Computed values

* elementary step Ni(cyclo[CCHCHCHCH])(CH$_{2}$CHCH$_{2}$)* → Ni(CH$_{2}$CHCH$_{2}$)* + cyclo[CCHCHCHCH]* over Ni$_{2}$Al$_{3}$(10$\bar{1}$1) with Al termination: harmonic transition-state theory on optB88-vdW//rev-vdW-DF2 (remark: the same calculation in rev-vdW-DF2 missed its lab check on barriers) log10 k$_{b}$ (s⁻¹ per site, unit coverages) at 300 °C 7.3
* surface reaction Si$_{2}$Cl$_{6}$(ads) → 2 SiCl$_{3}$(ads) on Si-terminated CoSi$_{2}$(111) with 5.4 CH$_{2}$CHCH$_{2}$ per nm² coadsorbed, 1.12 nm² cell: RPBE//rev-vdW-DF2 (remark: the surface itself rearranges; no saddle, and the path may rise further; the reactant is unbound in this method, so this means little) maximum energy along the proposed reaction path, relative to the adsorbed reactant 2.54 eV
* reaction Ru(PhEt)(chd)* → Ru(cyclo[CH2CHCHCHCHCH])(PhEt)* + H* on Ru(10-15) precovered with 11.8 H per nm², 1.69 nm² cell, PhEt: ethylbenzene, chd: 1,3-cyclohexadiene: rev-vdW-DF2 (remark: the barrier may be too low, as DFT didn't follow the whole path) TS C···H distance (bond cleavage) 1.49 Å, transition-state imaginary-mode wavenumber with immobile slab atoms, sign dropped 785 1/cm, transition-state net Bader charge of the adsorbate -0.31 e, zero-point vibrational energy correction to the forward reaction barrier -0.10 eV
* the gas-phase dissociative ionization e⁻ + CuCl(py) → Cu(py) + Cl⁺ + 2 e⁻, py: pyridine: CCSD(T)//ωB97X-D3(BJ) (remark: not checked against measurements) 0 K thermochemical threshold energy 18.03 eV
* reaction Ni(EtCp)2* + H* → Ni(EtCp)* + EtCpH* on Ni(111), EtCpH: 1-ethylcyclopentadiene: harmonic transition-state theory on r2SCAN+rVV10//rev-vdW-DF2 (remark: the same calculation in rev-vdW-DF2 missed its lab check on barriers; the path may rise further; only an estimate, as no saddle converged) log10 k$_{fwd}$ (s⁻¹ per site, unit coverages) at 200 °C 10.2, log10 k$_{fwd}$ (s⁻¹ per site, unit coverages) at 300 °C 10.7, log10 k$_{fwd}$ (s⁻¹ per site, unit coverages) at 400 °C 11.0, log10 k$_{b}$ (s⁻¹ per site, unit coverages) at 300 °C 2.4
* pre-reactive complex for gas-phase ligand exchange between ScHCl$_{2}$ and SiH$_{4}$ to form ScH$_{2}$Cl and SiH$_{3}$Cl, singlet: PW6B95-D3(BJ)//ωB97X-D3(BJ) (remark: not checked against measurements) H − H(separated reactants) at 298 K -38.1 kJ/mol
* dissociation of adsorbed SiHCl$_{3}$ into adsorbed SiHCl$_{2}$ and Cl on the F-covered, Si-terminated TaSi$_{2}$(10$\bar{1}$2) surface (15.7 F nm⁻²), 1.53 nm² cell: RPBE//rev-vdW-DF2 (remark: the surface itself rearranges; the layer rearranges into a lower form than its reference; the layer has a lower arrangement that the search missed; counts from the reactant's rearranged layer; the top may be too high, as its layer is in a higher form than the reactant's; the search may have missed a lower arrangement of the layer; may include a further rebuilding of the surface; further bonds break past the saddle; the reactant is unbound in this method, so this means little) energy barrier for the surface reaction from the adsorbed initial state 3.52 eV
* gaseous GeClBr3, name: tribromochlorogermane: binary-encounter-Bethe (BEB) theory on G0W0 levels//ωB97X-D3(BJ) (remark: not checked against measurements) peak position of the electron-impact ionization cross section 62 eV
* InGaZnO4 (P2/m), Tc-for-Ga substitution, Ga and Zn ordered in rows, charge 0, spin 2, about Cs symmetry: r2SCAN on HSE06 geometries net unpaired spin on all gallium atoms combined 0.04 electrons, net unpaired spin on all indium atoms combined 0.02 electrons, net unpaired spin on all oxygen atoms combined 0.73 electrons, net unpaired spin on all technetium atoms combined 3.14 electrons, net unpaired spin on all zinc atoms combined 0.07 electrons
* fluorinated monoclinic HfO2(-111), with 18.3 F per nm², one impact of a neutral 25 eV Ar atom, incident at 30° from the normal, on a line that passes 1.72 Å from F 1.0 Å above the top and 1.09 Å from Hf 0.5 Å below the top, slab at 0 K, at the moment of the greatest force on the projectile: RPBE on r2SCAN geometries (remark: not checked against measurements; one trajectory, not a mean) E$_{pot}$ − E$_{pot}$(slab at rest, projectile at ∞) 10.85 eV
* Si–Si cleavage through NH$_{3}$-assisted water attack on SiH(SiH$_{3}$)(OH)-SiH$_{3}$ (a molecular model of silicon) in aqueous solution, 3 further explicit waters, etchant at 1 mol/L, associative path: LC-ωPBE-D3(BJ)/SMD//B3LYP-D4 (remark: this method missed its lab check) Gibbs free energy of association of the separated reactants into the reactant complex at 25 °C 17.0 kJ/mol, free energy of TS1 (Si–O formation with H transfer) relative to the isolated reactants at 25 °C 43.0 kJ/mol, ΔG(INT1, adduct) at 25 °C relative to separated reactants 38.5 kJ/mol, Gibbs free energy of TS2 (Si–Si bond cleavage) relative to the separated reactants at 25 °C 66.2 kJ/mol, relative free energy of the bond-cleaved second intermediate bearing a new group on its center (25 °C, sum of isolated reactants set to zero) 47.8 kJ/mol, ΔG(TS3, H transfer) vs. separated reactants at 25 °C 48.7 kJ/mol
* wurtzite AlN (P63mc), Mg on Al's site next to Zn on Al's site, charge -1, spin 1/2, about Cs symmetry, nucleus: Al with 4 N at 1.86 to 1.90 Å, 1.86 Å from the atom with the most spin, mean of 2 alike: HSE06 hybrid DFT e²qQ/h of ²⁷Al 3.19 MHz, EFG asymmetry parameter η 0.59, local spin population from Voronoi analysis -0.002 electrons, integrated s spin density inside the atomic PAW sphere -0.003 electrons, integrated p spin density inside the atomic PAW sphere -0.005 electrons, integrated d spin density inside the atomic PAW sphere 0.003 electrons
* dissociation of adsorbed SiH$_{3}$N(CH$_{3}$)$_{2}$ into adsorbed SiH$_{2}$N(CH$_{3}$)$_{2}$ and H on N(CH$_{3}$)$_{2}$-precovered Ni/Si-terminated NiSi(111) (3.5 N(CH$_{3}$)$_{2}$/nm²), 1.16 nm² cell: r2SCAN+rVV10//rev-vdW-DF2 (remark: the same calculation in rev-vdW-DF2 missed its lab check on clean surfaces' barriers; an adsorbed state may be short-lived; the barrier may be far too high, as the path may not begin at the reactant's lowest pose; getting through the layer probably has a higher barrier) energy barrier for the surface reaction from the adsorbed initial state 0.22 eV
* gas-phase ligand exchange Ni(tmeda)Cl2 + Al(CH3)3 → Ni(tmeda)(CH3)Cl + Al(CH3)2Cl, tmeda: tetramethylethylenediamine: ωB97M-V//ωB97X-D3(BJ) (remark: not checked against measurements; a ground state's spin is unsure) heat of reaction ΔH at 298 K 25.7 kJ/mol, Gibbs free energy change for the reaction at 100 °C and 1 bar 22.1 kJ/mol, Gibbs free energy change for the reaction at 200 °C and 1 bar 20.7 kJ/mol, Gibbs free energy change for the reaction at 300 °C and 1 bar 19.2 kJ/mol, Gibbs free energy change for the reaction at 400 °C and 1 bar 17.6 kJ/mol
* monoclinic ZrO2 (P21/c), N on O's site next to Si on Zr's site, charge 0, spin 1/2, on the O site with 4 Zr at a mean 2.21 Å, about C1 symmetry, nucleus: O with 1 Si at 1.65 Å and 2 Zr at 2.09 to 2.19 Å, 2.66 Å from the atom with the most spin: r2SCAN on HSE06 geometries (remark: this charge is never the stable one) ¹⁷O nuclear quadrupole coupling e²Qq/h -2.28 MHz, local spin population from Voronoi analysis 0.022 electrons
* Al_Si at the NiSi$_{2}$(111)/3C-SiC(111) coincidence interface with Si termination on both sides, one solute atom per 1.13 nm², matched at 9:13 surface cells, rotated by 13.9°, SiC strained by 2.9% and 2.9%: RPBE (remark: the same calculation in r2SCAN missed its lab check; an idealized interface, with no sites tried inside the SiC; the conductor would break within itself first) Rice-Wang change in work of separation per solute atom, solute on the NiSi$_{2}$ fracture surface (negative if embrittling) -0.09 eV
* Aurivillius-phase SrBi2Ta2O9 (Cmc21), interstitial Au: r2SCAN with HSE06 band edges (remark: a lower state may be missing) zero-phonon line (ZPL) for hole capture at q = +2 2.09 eV, lattice relaxation energy for hole capture by the +2 charge state 1.30 eV, emission linewidth at 300 K for hole capture by the +2 charge state 0.67 eV
* O at the Σ5 (310)[001] symmetric tilt grain boundary in bcc W, 1.26 solute atoms per nm²: RPBE (remark: the same calculation in r2SCAN missed its lab check) min. E$_{seg}$, E(most stable segregation site) − E(most stable site in bulk W) -2.52 eV
* antipolar orthorhombic (Pbca) HfO2 with Sc on 12.5% of the cation sites and compensating vacancies on 3.12% of the O sites, clamped to the polar phase's (111) plane at +2% biaxial strain, in its own lowest orientation, one quasi-random Hf28Sc4O62 cell: DFT-LDA (remark: not checked against measurements) min(a$_{pc}$, b$_{pc}$, c$_{pc}$) 5.027 Å, pseudocubic lattice parameter b$_{pc}$, with a$_{pc}$ ≤ b$_{pc}$ ≤ c$_{pc}$ 5.036 Å, longest pseudocubic lattice parameter 5.200 Å
* (110)-oriented germanium in which every top surface atom carries one H atom, etch step (*Ge)(*GeH)2GeH + Br(g) → (*Ge)(*GeH)2Ge• + HBr(g) (Br• taking H), 1.36 nm² cell: rev-vdW-DF2//r2SCAN+rVV10 (remark: r2SCAN+rVV10 missed its lab check on barriers; a barrierless path may exist; a higher saddle may lie on the way; a lower path may exist; other bonds change too; semilocal DFT tends to lower or remove radicals' barriers; the etchant has already bound at the start; the saddle may be that of another motion) E$_{a}$ from the start of the path 0.40 eV, maximum energy increase from any state to any later state along the reaction path, counting desorption 0.43 eV
* wurtzite GaN with Sr on 16.7% of the cation sites and Ge on 16.7% of the cation sites, stress-free, one quasi-random Ga32Sr8Ge8N48 cell: r2SCAN+rVV10 ⟨u⟩ 0.3792
* As on Si's site near the interface of SiO2 on Si0.75Ge0.25(001) strained to Si, 1.2 Å into the amorphous SiO2 from interface 1, at a site bonded to 4 O: HSE06 hybrid DFT (remark: one site in one model; includes a wider rearrangement of the stack; the defect moves or rebonds away from this site; this method missed its lab check) U_eff (q = 0) 0.02 eV
* alpha-Al$_{2}$O$_{3}$, Al-site Hg (Hg$_{Al}$), net spin 1 μB at charge +2 and 2 μB at charge +1: DD-r2SCAN (remark: such values missed their lab check) structural relaxation energy of the q = +2 state from the atomic positions of the q = +1 state 0.96 eV, mean number of phonons emitted (Huang–Rhys factor) on relaxing in charge state +2 from the charge +1 geometry 16, effective phonon energy at charge +2, +2/+1 configuration coordinate 47 meV, structural relaxation energy of the q = +1 state from the atomic positions of the q = +2 state 1.29 eV, mean number of phonons emitted (Huang–Rhys factor) on relaxing in charge state +1 from the charge +2 geometry 22, effective phonon energy at charge +1, +2/+1 configuration coordinate 49 meV
* reaction of HF with SiH(GeH$_{3}$)F–GeH$_{3}$ (model compound for SiGe) that cleaves the Si–Ge linkage in aqueous solution, 3 further explicit waters, etchant at 1 mol/L, associative path: PBE0-D3(BJ)/SMD//B3LYP-D4 (remark: this method missed its lab check; the change with temperature is unreliable; ωB97M-V's barriers for Ge and SiGe are far above those from measured etch rates) decadic logarithm of the Eyring–Polanyi rate per bond in s⁻¹ at 80 °C with etchant at 1 mol dm⁻³ 0.2